Computed values

| Compound | Symmetry | Case | measured | Functional | Remark | Result |
|---|---|---|---|---|---|---|
| rammelsbergite (NiAs2) | Pnnm | - | - | LDA | - | DOS near E_F (about ±0.2 eV) 0.399 states/eV per atom; ΔE relative to C2/c -146.7 meV/atom |
| rhombohedral Sb | R3̄m, no. 166 | - | - | PBE | doubtful | DOS near E_F (about ±0.2 eV) 0.067 states/eV per atom |
| CoCuNi₂ | F4̄3m, no. 216 | - | - | LDA | - | DOS near E_F (about ±0.2 eV) 1.249 states/eV per atom; Fermi velocity averaged over the Fermi surface 1.694 10⁵ m/s; spin polarization near E_F -70.93 %; largest atomic spin magnetic moment 1.617 μ_B |
| S₂Se₂TaW | P3m1, no. 156 | - | - | PBE+D3(BJ) | - | DOS near E_F (about ±0.2 eV) 0.428 states/eV per atom |
| S₄TaW | Cm, no. 8 | - | - | LDA (VWN) | - | DOS near E_F (about ±0.2 eV) 0.424 states/eV per atom |
| Al₂C₃Nb₅ | R3̄m, no. 166 | - | - | PBEsol | - | DOS near E_F (about ±0.2 eV) 0.305 states/eV per atom |
| Ba₂IrO₄ | I4/mmm, no. 139 | under uniaxial strain of +3% in the [100] direction | - | r2SCAN | - | DOS near E_F (about ±0.2 eV) 0.514 states/eV per atom; elastic strain energy 6.092 meV/atom; uniaxial normal stress (compression negative) 4.437 GPa |
| Al₂O₆PbSr | P4/mmm, no. 123 | - | - | LAK | - | DOS near E_F (about ±0.2 eV) 0.509 states/eV per atom |
| NiRu | P4/mmm, no. 123 | - | - | LDA | - | DOS near E_F (about ±0.2 eV) 1.318 states/eV per atom; Fermi velocity averaged over the Fermi surface 3.829 10⁵ m/s |
| PdPtSi₂ | P2₁, no. 4 | in the CoPdSi₂ lattice | - | r2SCAN | - | DOS near E_F (about ±0.2 eV) 0.224 states/eV per atom |
| AsGaP₂Sb₂ | P3m1, no. 156 | - | - | r2SCAN | doubtful: it relaxed to a cell whose proportions differ from the given one's by over 8% | DOS near E_F (about ±0.2 eV) 0.148 states/eV per atom |
| rock-salt TiN | Fm-3m | - | shear modulus = 210 GPa (polycrystal, 298 K), Young's modulus = 350 GPa, C11 = 625 GPa (cubic), C12 = 165 GPa (cubic) | r2SCAN | - | DOS near E_F (about ±0.2 eV) 0.406 states/eV per atom; Fermi velocity averaged over the Fermi surface 7.311 10⁵ m/s; G_H 199.1 GPa; isotropic Young's modulus in the Voigt–Reuss–Hill (VRH) scheme 488.0 GPa; elastic stiffness coefficient c11 613.9 GPa; elastic stiffness coefficient c12 137.5 GPa |